DFT results

Calculations on the recoil ejection of In from the surface of bare bixbyite In2O3(111) (kick along the outward normal to the In atom, which has 5 In-O bonds to the surface and lies 0.87 Å below the highest atom, 1.78 nm² cell at 0 K, one trajectory after a recoil of 15.89 eV) with r2SCAN molecular dynamics yield a surface-normal KE of In (t = 90.52 fs) of 4.94 eV, a surface-normal KE of In (t = 108.52 fs) of 4.26 eV, a surface-normal KE of In (t = 126.52 fs) of 3.79 eV, a surface-normal KE of In (t = 147.52 fs) of 3.40 eV and a surface-normal KE of In (t = 168.52 fs) of 3.09 eV.